rev-vdW-DF2 predicts that CH<sub>3</sub>CH<sub>2</sub>O on acac-precovered Rh(111) (1.9 acac/nm²) (1.57 nm² cell, acac: acetylacetonate) has a shortest adsorbate-to-substrate O–Rh bond distance of 2.13 Å, a C–H bond length in the adsorbate of 1.10 Å, a C–C bond length in the adsorbate of 1.51 Å and a C–O bond length in the adsorbate of 1.44 Å.